First-principles data

Crystal	Case	Theory	Remark	Segregation energy from the film's middle (negative if favorable) [eV per Gd]
m-Hf₀.₅Zr₀.₅O₂ (1̄11) slab in vacuum (P21/c, 6 cation layers)	Hf and Zr in alternate planes, bare, doped with 2 Gd for Hf and 1 O vacancy per 44 Å² cell, dopants in the second cation layer	r²SCAN on r²SCAN+rVV10 geometries	the same calculation in r2SCAN+rVV10 missed its lab check; includes a move of the O vacancy to the surface	-0.499
Pca2_1 ZrO₂ (100) slab in vacuum (6 cation layers)	polar c axis, 1×2 surface cell (51 Å²), unpassivated, 2 Gd_Zr + 1 V_O per cell, Gd in the surface cation layer	PBEsol on r²SCAN+rVV10 geometries	the same calculation in r2SCAN+rVV10 missed its lab check; the doped film is only metastable; the doped film is only metastable with the dopants in the middle	-0.464